Relaxed structures from a DFT study of a (100) superlattice of rutile TiO2 and HfO2; 7 and 1 cation planes in turn, stress-free

They can include metastable forms, forms that only their symmetry keeps from distorting, and reference structures, such as a clean host or a free molecule. Many lattices were held, and may come from another functional. Learned potentials proposed many of the starting structures, and made any amorphous part.

A crystal, started in the rutile structure (2 Hf, 32 O and 14 Ti atoms), loosely relaxed in PBEsol with the lattice free:
48
Lattice="-0.0024 4.6164 0.001 -0.0008 0.0013 5.97 18.4887 -0.0095 -0.0025" pbc="T T T"
Ti 11.454 2.335 1.335
O 3.74 0.917 1.391
O 8.283 0.92 1.389
O 12.84 0.942 1.392
O 17.694 0.915 1.391
Hf 16.152 2.33 1.39
O 0.977 3.727 1.39
O 14.609 3.747 1.389
O 5.54 3.75 1.391
O 10.081 3.759 1.393
Ti 2.364 2.336 1.482
Ti 6.912 2.334 1.478
Ti 13.724 0.02 2.807
O 15.179 1.341 2.883
O 1.471 1.431 2.884
O 6.01 1.444 2.884
O 10.557 1.45 2.882
O 3.263 3.226 2.884
O 7.813 3.227 2.884
O 12.346 3.238 2.884
O 17.124 3.321 2.881
Ti 0.093 0.032 2.971
Ti 4.64 0.028 2.976
Ti 9.183 0.027 2.953
Ti 11.454 2.335 4.32
O 3.739 0.917 4.376
O 8.282 0.92 4.374
O 12.839 0.943 4.377
O 17.694 0.915 4.376
Hf 16.151 2.331 4.375
O 0.976 3.727 4.375
O 14.609 3.748 4.374
O 5.539 3.751 4.376
O 10.081 3.759 4.378
Ti 2.364 2.336 4.467
Ti 6.911 2.335 4.463
Ti 13.724 0.02 5.792
Ti 9.183 0.028 5.938
O 15.178 1.342 5.868
O 1.47 1.432 5.869
O 6.01 1.445 5.869
O 10.556 1.451 5.867
O 3.262 3.227 5.869
O 7.812 3.228 5.869
O 12.346 3.238 5.869
O 17.124 3.321 5.866
Ti 0.092 0.033 5.956
Ti 4.639 0.029 5.961

A crystal, started in the rutile structure (HfTi7O16), relaxed in PBEsol with the lattice free:
{"group": "P2", "cell": {"a": 4.617, "b": 2.986, "c": 18.49, "beta": 90.06}, "sites": [["Hf", "1c", 0.5, 0.493, 0], ["O", "2e", 0.1921, 0.4912, 0.3284], ["O", "2e", 0.1933, 0.4924, 0.0833], ["O", "2e", 0.1936, 0.491, 0.5741], ["O", "2e", 0.1991, 0.4908, 0.8208], ["O", "2e", 0.2857, 0.9919, 0.9473], ["O", "2e", 0.3036, 0.9914, 0.2058], ["O", "2e", 0.3067, 0.9912, 0.4512], ["O", "2e", 0.3077, 0.9914, 0.6972], ["Ti", "1d", 0.5, 0.5222, 0.5], ["Ti", "2e", 0.0001, 0.0226, 0.6229], ["Ti", "2e", 0.0003, 0.0219, 0.1313], ["Ti", "2e", 0.4995, 0.5217, 0.2541]]}

A crystal, started in the rutile structure (HfTi7O16), relaxed in r2SCAN+rVV10 with the lattice free:
{"group": "P2/m", "cell": {"a": 4.607, "b": 2.99, "c": 18.452, "beta": 90.04}, "sites": [["Hf", "1e", 0.5, 0.5, 0], ["O", "2m", 0.2853, 0, 0.9474], ["O", "2m", 0.304, 0, 0.206], ["O", "2m", 0.3073, 0, 0.4513], ["O", "2m", 0.3081, 0, 0.6973], ["O", "2n", 0.1917, 0.5, 0.3285], ["O", "2n", 0.1931, 0.5, 0.5742], ["O", "2n", 0.1935, 0.5, 0.0835], ["O", "2n", 0.1988, 0.5, 0.8209], ["Ti", "1h", 0.5, 0.5, 0.5], ["Ti", "2m", 0.0002, 0, 0.3772], ["Ti", "2m", 0.0011, 0, 0.1314], ["Ti", "2n", 0.5, 0.5, 0.2542]]}

A crystal, started in the rutile structure (HfTi7O16), relaxed in LDA with the lattice free:
{"group": "P2/m", "cell": {"a": 4.575, "b": 2.959, "c": 18.326, "beta": 90.01}, "sites": [["Hf", "1e", 0.5, 0.5, 0], ["O", "2m", 0.2833, 0, 0.9473], ["O", "2m", 0.3045, 0, 0.2061], ["O", "2m", 0.3075, 0, 0.4512], ["O", "2m", 0.3076, 0, 0.6969], ["O", "2n", 0.1921, 0.5, 0.3286], ["O", "2n", 0.1929, 0.5, 0.574], ["O", "2n", 0.1947, 0.5, 0.0838], ["O", "2n", 0.1984, 0.5, 0.8206], ["Ti", "1h", 0.5, 0.5, 0.5], ["Ti", "2m", 0.0004, 0, 0.3773], ["Ti", "2m", 0.0018, 0, 0.1317], ["Ti", "2n", 0.4997, 0.5, 0.7456]]}
